Computed values

compound; space group; case; method; electronic DOS in a window of about ±0.4 eV centered on the Fermi energy [states/eV per atom]; spin polarisation near the Fermi level [%]; largest local spin magnetic moment μ_spin [μB]
ScMn6Al2Ge4; P-6m2; moments aligned ferromagnetically; TASK; 0.518; -39.09; 2.760